When a Ga vacancy near the interface of amorphous SiO2 on amorphous InGaZnO4 (model 2) (2.4 Å into the amorphous InGaZnO4 from interface 1) is calculated with hybrid DFT (HSE06) (remark: one site in one model; a metastable level; the glass itself may hold the carrier; the defect moves or rebonds away from this site; includes a wider rearrangement of the stack; the carrier is trapped on other atoms nearby; this method missed its lab check), the (-1/-2) charge transition level above the VBM of amorphous InGaZnO4 is 2.22 eV. When O-site C with added H close to the a-HfO2/a-InGaZnO4 interface (6.7 Å into the amorphous InGaZnO4 from interface 1) is calculated with hybrid DFT (HSE06) (remark: one site in one model; a metastable level; the glass itself may hold the carrier; this method missed its lab check), the (0/-1) charge transition level above the VBM of amorphous InGaZnO4 is 1.86 eV. We ran HISS on N on O's site near the interface of amorphous Al2O3 on amorphous InGaZnO4 (0.6 Å into the amorphous InGaZnO4 from interface 2) (remark: one site in one model; the glass itself may hold the carrier; the same calculation in HSE06 missed its lab check) and found that its (+1/0) charge transition level above the VBM of amorphous InGaZnO4 is 2.57 eV and its (0/-1) charge transition level above the VBM of amorphous InGaZnO4 is 2.91 eV.